Simulation summary

We ran HSE on a neutral titanium-on-aluminum antisite in TiTcPtAl (F-43m, cubic) (32-atom host supercell) and found that its computed maximum gap around the Fermi energy is 0.652 eV and its computed E_LUMO − E_HOMO is 0.000 eV.

When Zr3Sn (Pm-3m, cubic) is calculated with HSE, the DOS within ~0.4 eV of EF is 0.832 states/eV per atom.

We ran r²SCAN on the CrIr3 (0001) surface (P63/mmc, hexagonal) (film 6.4 angstroms in thickness) (remark: doubtful) and found that its computed band gap is 0.00 eV.

When the CaMgPt2Al (1 0 0) surface (I-4m2, tetragonal) (film 12.3 angstroms in thickness) is calculated with r²SCAN, the surface energy per unit area is 1.14 J m-2.

We ran HSE on the (100) surface of WFe2Ni (I-4m2) (5.4 Å film) and found that its magnetization M is 1.27 μB per atom.

When a silicon-for-gallium substitution in defect stannite zinc gallium selenide (1 of 10 replaced) is calculated with r²SCAN, the lattice constant a is 5.499 angstrom, the c lattice constant is 11.21 angstrom, the average distance from the dopant site to its 4 nearest neighbors is 2.339 angstrom and the volume change per atom is 0.661 %.

When SrMnNiGe2 (I-4m2, tetragonal) is calculated with GGA-PBEsol, the lattice constant a is 4.126 angstrom, the c lattice constant is 10.48 angstrom, the D_calc is 6.449 g/cm3, the average nearest-neighbour interatomic distance is 2.566 angstrom and the minimum atomic pair distance r_min is 2.399 angstrom.

When a neutral tellurium vacancy in Ti5Te4 (I4/m, tetragonal) (27-atom host supercell) is calculated with revTPSS, the DOS within ~0.4 eV of EF is 0.999 states/eV per atom.

When the Hf2VN3 (10-10) surface (P-3m1, trigonal) (film 10.8 angstroms in thickness) is calculated with HSE (remark: doubtful: it includes the strain energy of another functional's geometry), the surface energy per unit area is 2.31 J m-2.

We ran WC on a tellurium-for-selenium substitution (next to 1 Nb and 2 Se) in a sheet of NbSe5 (1 of 30 replaced) (remark: doubtful) and found that its E_vac − EF is 4.30 eV.

We ran vdW-DF2 on TiWMo2Se4Te4 (Cm) and found that its DOS within ~0.4 eV of EF is 0.461 states/eV per atom and its alloy formation enthalpy from the C2/m parent compounds WMoSe2Te2 and TiMoSe2Te2 is 2.623 meV per atom.

When a slab cut parallel to the (001) plane of Sr5Sn2 (thickness ~8 Å, Al replacing the outermost Sn atoms) is calculated with GGA-PBEsol, the average nearest-neighbour interatomic distance is 3.261 angstrom, the vertical distance between the top and bottom atoms is 6.939 angstrom and the minimum distance d_min from a substitution site to any atom in the rest of the slab is 3.129 angstrom.

When MgBeSi2As4 (I-4) is calculated with HSE03, the cell volume per atom is 21.1 Å³ per atom.

When the RhZnSn (1 1 0) surface (F-43m, cubic) (film 4.3 angstroms in thickness) is calculated with PBEsol+DMFT, the largest local d moment surviving at long times in the paramagnet is 0.037 μB, the largest instantaneous d-electron local moment is 1.056 μB and the mass enhancement m*/m is 1.061.

When the Rh3Pt7 (1 0 0) surface (C2/m, monoclinic) (film 6.9 angstroms in thickness) is calculated with SOGGA, the computed band gap is 0.00 eV.

When lithium hexafluorostannate (P321, trigonal) is calculated with r²SCAN, the electron effective mass is 0.77 m_e.

When the ordered Mg0.5Hg0.5S (0 1 0) surface (Pmc21, orthorhombic) (film 7.0 angstroms in thickness) is calculated with GGA-PBEsol, the computed direct band gap is 1.701 eV.

When the neutral oxygen interstitial in NaTlSbCl6 (P312, trigonal) (27-atom host supercell, chemical potentials taken from the elemental phases) is calculated with GGA-PBEsol, the defect formation enthalpy ΔHf is -0.03 eV.

We ran r²SCAN on a neutral N interstitial in Ca4Mg (Cc) (30-atom cell, Ca-rich) and found that its defect formation enthalpy ΔHf is -2.25 eV.

When Mo2SSe2Te (P-6m2, hexagonal) is calculated with CAM-B3LYP, the computed maximum gap around the Fermi energy is 2.481 eV and the computed E_LUMO − E_HOMO is 2.481 eV.

We ran r2SCAN+D3(BJ) on a bismuth-for-tellurium substitution in Cd2HgS2Te (I-4m2, tetragonal) (1 of 5 replaced) (remark: doubtful: the moment doesn't fit the electron count, so bands are partly filled on this k-mesh) and found that its computed E_LUMO − E_HOMO is 0.000 eV.

We ran HSE on PtAuAl2 (P21/c, monoclinic) and found that its computed band gap is 0.00 eV.

When Mn substituting for Ta in TaTe4 (C2/c) (1 in 6) is calculated with GGA-PBEsol, the substitution energy is 1.66 eV.

We ran DFT-LDA on a neutral strontium-on-aluminum antisite in Sr3NbAl2O9 (P-3m1, trigonal) (45-atom host supercell) and found that its DOS within ~0.4 eV of EF is 0.371 states/eV per atom.